Simulation summary

bare cobalt(0001), reaction Ru(tmm)(CO)3 → Ru(tmm)(CO)2* + CO* (Ru(tmm)(CO)3 = tricarbonyl(trimethylenemethane)ruthenium) at a full inhibitor layer of ethanol (bound by EtOH → C2H5O* + ½ H2; 5.4 per nm²), supercell area of 1.47 nm²; r2SCAN+rVV10 (remark: not checked against measurements; from a constrained structure, not a true saddle; the inhibitors move aside, over an unknown barrier; the top may be a constrained point on the way into the layer); apparent activation energy relative to the separated reactants: 1.25 eV; shift of the transition-state energy by the inhibitor, inhibited less uninhibited surface, each at its best site: 3.93 eV
wurtzite CoO(0001) with 5.7 bridging OH per nm² (a model of native cobalt oxide), reaction O-H* + Ru(tmm)(CO)3 → O-Ru(CO)3(tmm·H)* (Ru(tmm)(CO)3 = tricarbonyl(trimethylenemethane)ruthenium) at a full inhibitor layer of acetylacetone (enol) (bound by Hacac + OH* → C5H7O2* + H2O; 2.8 per nm²), less one molecule per cell,, supercell area of 1.40 nm²; r2SCAN+rVV10 (remark: not checked against measurements; from a constrained structure, not a true saddle; the true top may be higher); apparent activation energy relative to the separated reactants: 0.95 eV; surface reaction barrier starting from the adsorbed state: 1.65 eV; shift of the transition-state energy by the inhibitor, inhibited less uninhibited surface, each at its best site: 0.75 eV
amorphous SiOCN with 11 at.% H (Si40O40N18C10H14 model), reaction Si-O + HF → Si-F + H-O of one molecule with one Si-O bond, average of 3 typical bonds; r2SCAN on r2SCAN+rVV10 geometries (remark: barely checked against measurements; the glass is a bond-switching model; probably about 0.2 eV too low, to judge by coupled cluster on molecules; at some sites the attacked bond doesn't fully break; at some sites a higher saddle may lie on the way); transition-state energy relative to the gas-phase molecule and pristine glass: 1.29 eV; barrier to reaction from the molecule's energetically most favourable state beside the bond: 1.75 eV
bare ruthenium(0001), reaction Hf(NMe2)4 → C8H23HfN4* + H* (by C-H scission; Hf(NMe2)4 = tetrakis(dimethylamido)hafnium) at a full inhibitor layer of iodoethane (bound by EtI → C2H4* + I* + ½ H2; 2.5 per nm²), supercell area of 1.57 nm²; rev-vdW-DF2//r2SCAN+rVV10 (remark: not checked against measurements); apparent activation energy relative to the separated reactants: 0.02 eV; surface reaction barrier starting from the adsorbed state: 0.83 eV; shift of the transition-state energy by the inhibitor, inhibited less uninhibited surface, each at its best site: 2.85 eV; reaction energy before product desorption, relative to the separated reactants: -0.20 eV
bare molybdenum(110), reaction Mo(CO)6 → Mo(CO)5* + CO* at a full inhibitor layer of (dimethylamino)trimethylsilane (bound by SiMe3(NMe2) → SiC5H14N* + ½ H2; 2.0 per nm²), supercell area of 1.54 nm²; optB88-vdW//r2SCAN+rVV10 (remark: not checked against measurements; from a constrained structure, not a true saddle; the inhibitors move aside, over an unknown barrier; the top may be a constrained point on the way into the layer); apparent activation energy relative to the separated reactants: 0.40 eV; shift of the transition-state energy by the inhibitor, inhibited less uninhibited surface, each at its best site: 4.72 eV
amorphous SiO2 with 4.1 OH per nm², reaction [C2H3O2]* + Ru(dmbd)(CO)3 → [C2H3O2]Ru(dmbd)(CO)2* + CO (Ru(dmbd)(CO)3 = tricarbonyl(2,3-dimethylbutadiene)ruthenium) at a full inhibitor layer of acetic acid (bound by AcOH + OH* → C2H3O2* + H2O; 3.4 per nm²), less one molecule per cell,, 1.45 nm² cell; HSE06-D3(BJ)//r2SCAN+rVV10 (remark: not checked against measurements; an unconfirmed saddle; one patch of a glass that a learned potential made; the slab has a lower form); apparent activation energy relative to the separated reactants: 1.14 eV; surface reaction barrier starting from the adsorbed state: 1.90 eV
hydrogenated amorphous silicon carbide (SiC:H) with 42% H (modelled as Si40C44H60), reaction Si-H + H2 → Si-H + H2 of one molecule with one Si-H bond, at one 1.49 Å bond picked for a low transition state, with the attacked Si bonded to 1 H and 3 C, and the leaving H to 1 Si; rev-vdW-DF2 on r2SCAN+rVV10 geometries (remark: barely checked against measurements; the glass is a bond-switching model; other bonds change too; probably about 0.2 eV too low, to judge by coupled cluster on molecules); transition-state energy relative to the gas-phase molecule and pristine glass: 2.26 eV; barrier to reaction from the molecule's energetically most favourable state beside the bond: 2.27 eV
amorphous Si3N4 with 4.3 NH2 and 4.3 NH per nm², carrying the product of N-H* + RuCp2 → N-Ru(C5H5)* + CpH, reaction Ru(C5H5)* + H2 → RuH(C5H5)* + H* (with that H on an atom that held the fragment), supercell area of 1.16 nm²; optB88-vdW//r2SCAN+rVV10 (remark: not checked against measurements; its edge-sharing tetrahedra may be unusually reactive; one patch of a glass that a learned potential made; the slab has a lower form); apparent activation energy relative to the separated reactants: 0.75 eV; reaction energy before product desorption, relative to the separated reactants: -0.14 eV
amorphous Si2N2O network, reaction Si-O + HF → Si-F + H-O of one molecule with one Si-O bond, representative scissile bond of 1.61 Å, attacked Si center bearing 3 O and 1 N, departing O 2-fold coordinated by Si with a bond angle of 122°; rev-vdW-DF2 on r2SCAN+rVV10 geometries (remark: barely checked against measurements; a learned potential made the glass; other bonds change too; probably about 0.2 eV too low, to judge by coupled cluster on molecules; the highest of 2 saddles; the attacked bond doesn't fully break); transition-state energy relative to the gas-phase molecule and pristine glass: 1.36 eV; barrier to reaction from the molecule's energetically most favourable state beside the bond: 1.65 eV
amorphous HfO2 surface with an OH density of 6.7 nm⁻², reaction O-H* + Hf(NEtMe)4 → O-Hf(NEtMe)3* + HNEtMe (Hf(NEtMe)4 = tetrakis(ethylmethylamido)hafnium) at a full inhibitor layer of aniline (bound by aniline + OH* → C6H6N* + H2O; 4.2 per nm²), supercell area of 1.19 nm²; rev-vdW-DF2//r2SCAN+rVV10 (remark: not checked against measurements; a surface atom is drawn up, over an unknown barrier; an unconfirmed saddle; one patch of a glass that a learned potential made); apparent activation energy relative to the separated reactants: 1.55 eV; shift of the transition-state energy by the inhibitor, inhibited less uninhibited surface, each at its best site: 3.31 eV
amorphous MoO3 with 4.1 OH per nm² (a model of molybdenum's native oxide), reaction O-H* + Ru(EtCp)2 → O-Ru(EtCp)* + EtCpH (Ru(EtCp)2 = bis(ethylcyclopentadienyl)ruthenium), 1.46 nm² cell; rev-vdW-DF2//r2SCAN+rVV10 (remark: r2SCAN+rVV10 missed its lab check on barriers; one patch of a glass that a learned potential made); apparent activation energy relative to the separated reactants: 0.01 eV
bare tungsten(110), reaction HfCl4 → HfCl3* + Cl* at a full inhibitor layer of CF3COOH (bound by CF3COOH → C2OF3* + O* + ½ H2; 3.4 per nm²), supercell area of 1.48 nm²; rev-vdW-DF2//r2SCAN+rVV10 (remark: not checked against measurements; from a constrained structure, not a true saddle); apparent activation energy relative to the separated reactants: -0.89 eV; surface reaction barrier starting from the adsorbed state: 0.03 eV; shift of the transition-state energy by the inhibitor, inhibited less uninhibited surface, each at its best site: 1.73 eV
amorphous Al2O3 surface with an OH density of 7.2 nm⁻², reaction Mo(CO)6 → Mo(CO)5* + CO at a full inhibitor layer of butylamine (bound by BuNH2 + OH* → C4H10N* + H2O; 3.6 per nm²), less one molecule per cell,, supercell area of 1.11 nm²; rev-vdW-DF2//r2SCAN+rVV10 (remark: not checked against measurements; an unconfirmed saddle; one patch of a glass that a learned potential made; the slab has a lower form); apparent activation energy relative to the separated reactants: 0.61 eV; surface reaction barrier starting from the adsorbed state: 1.14 eV
Cu2O(100) with bridging OH at an areal density of 5.6/nm², standing in for copper's native oxide, reaction O-[C3H9Si]* + HfCl4 → O-HfCl3* + [C3H9Si]Cl at a full inhibitor layer of (dimethylamino)trimethylsilane (bound by SiMe3(NMe2) + H* → SiC3H9* + C2H7N; 2.8 per nm²), supercell area of 1.43 nm²; r2SCAN+rVV10 (remark: not checked against measurements); apparent activation energy relative to the separated reactants: 1.69 eV; surface reaction barrier starting from the adsorbed state: 2.03 eV
bare copper(100), reaction HfCl4 → HfCl3* + Cl* at a full inhibitor layer of aniline (bound by aniline → C6H6N* + ½ H2; 3.9 per nm²), supercell area of 1.01 nm²; r2SCAN+rVV10 (remark: not checked against measurements; the inhibitors move aside, over an unknown barrier; the top may be a constrained point on the way into the layer); apparent activation energy relative to the separated reactants: -0.05 eV; surface reaction barrier starting from the adsorbed state: 0.59 eV; shift of the transition-state energy by the inhibitor, inhibited less uninhibited surface, each at its best site: 1.31 eV
bare (100) face of TiN, reaction Ru(tmm)(CO)3 → Ru(tmm)(CO)2* + CO* (Ru(tmm)(CO)3 = tricarbonyl(trimethylenemethane)ruthenium) at a full inhibitor layer of thiophene (bound by thiophene → C4H3S* + ½ H2; 3.9 per nm²), supercell area of 1.78 nm²; rev-vdW-DF2//r2SCAN+rVV10 (remark: not checked against measurements; from a constrained structure, not a true saddle; its electronic state is in doubt; the top may be a constrained point on the way into the layer); apparent activation energy relative to the separated reactants: 1.28 eV; surface reaction barrier starting from the adsorbed state: 1.86 eV; shift of the transition-state energy by the inhibitor, inhibited less uninhibited surface, each at its best site: 1.58 eV
amorphous InGaZnO4 surface with an OH density of 6.9 nm⁻², reaction O-[C3H9Si]* + HfCl4 → O-HfCl3* + [C3H9Si]Cl at a full inhibitor layer of (dimethylamino)trimethylsilane (bound by SiMe3(NMe2) + H* → SiC3H9* + C2H7N; 3.4 per nm²), less one molecule per cell,, supercell area of 1.16 nm²; HSE06-D3(BJ)//r2SCAN+rVV10 (remark: not checked against measurements; one patch of a glass that a learned potential made; the slab has a lower form); apparent activation energy relative to the separated reactants: 0.45 eV; surface reaction barrier starting from the adsorbed state: 1.11 eV; reaction energy before product desorption, relative to the separated reactants: -1.17 eV
amorphous Na2Si2O5 network, reaction Si-O + H2O → Si-OH + H-O of one molecule with one Si-O bond, lowest value found among bonds of this type; rev-vdW-DF2 on r2SCAN+rVV10 geometries (remark: barely checked against measurements; a learned potential made the glass; probably about 0.2 eV too low, to judge by coupled cluster on molecules; the search is unsure in glasses with a metal; the attacked bond doesn't fully break); transition-state energy relative to the gas-phase molecule and pristine glass: 0.13 eV
bare C54-TiSi2(001), reaction Si(nPr)(OMe)3 → Si(nPr)(OMe)2* + OMe* (Si(nPr)(OMe)3 = trimethoxy(propyl)silane), 1.57 nm² cell; rev-vdW-DF2//r2SCAN+rVV10 (remark: r2SCAN+rVV10 missed its lab check on barriers; the slab has a lower form); apparent activation energy relative to the separated reactants: -2.02 eV
borosilicate glass (BSG) with 4 B atoms per 15 Si atoms (Si30B8O72 cell), reaction Si-O + HF → Si-F + H-O of one molecule with one Si-O bond, one bond selected for low product energy, r = 1.63 Å, CN(attacked Si) = 4 O, CN(leaving O) = 1 B + 1 Si, angle at the leaving atom 137°; r2SCAN on r2SCAN+rVV10 geometries (remark: barely checked against measurements; the glass is a bond-switching model; probably about 0.2 eV too low, to judge by coupled cluster on molecules); transition-state energy relative to the gas-phase molecule and pristine glass: 0.71 eV; barrier to reaction from the molecule's energetically most favourable state beside the bond: 0.85 eV